Computed values

[r2SCAN+rVV10] unsupported 6-cation-layer HfO₂ (1̄11) slab cleaved from the monoclinic P21/c phase, 2 H₂O per face per 44 Å² cell, 2 Gd_Hf and 1 O vacancy, dopants in the central layers (remark: not checked against measurements; sensitive to the arrangement of H): magnitude of the doping-induced change in the vacuum-level step = 0.56 eV